r2SCAN + Landauer transport gives Ru at the grain boundary of a Σ13 (510)[001] symmetric tilt bicrystal of bcc Mo (substitutional (Mo replaced), solute loading 1.32 atoms per nm²) (remark: this method missed its lab check on pure metals' clean boundaries; may not be converged) a solute contribution to the specific grain boundary resistance of -0.004 fΩ m², an area-specific resistance of 0.584 fΩ m², a mean electron reflectance of 41.9 % and a conductance per area from the Landauer formula of 0.7169 ×10¹⁵ S/m².